## rhombohedral MgHf₄Te₈ in R-3m
r2SCAN+rVV10 results
real dielectric function ε1(633 nm): 0.67
ε2 at 633 nm: 8.5

## monoclinic Mg₄Ag₂In₅ in P2/m
r2SCAN meta-GGA results
real dielectric function ε1(633 nm): -32
ε2 at 633 nm: 18

## orthorhombic YPdGa₂ in Cmcm
r2SCAN meta-GGA results
real dielectric function ε1(633 nm): -1.5
ε2 at 633 nm: 18

## tetragonal YSc₂MgN in P4/mmm
r2SCAN meta-GGA results
real dielectric function ε1(633 nm): 5.4
ε2 at 633 nm: 14

## tetragonal In₅Bi₃ in I4/mcm
r2SCAN+rVV10 results
real dielectric function ε1(633 nm): -35
ε2 at 633 nm: 28

## cubic ordered Ta₀.₅Nb₀.₅Zn₂ in F-43m
r2SCAN meta-GGA results
real dielectric function ε1(633 nm): 1.4
ε2 at 633 nm: 19

## tetragonal Fe₂AlSi in P4/mmm
r2SCAN meta-GGA results
real dielectric function ε1(633 nm): 8.5
ε2 at 633 nm: 17

## hexagonal ZrMnC in P-62m
r2SCAN meta-GGA results
real dielectric function ε1(633 nm): 12
ε2 at 633 nm: 27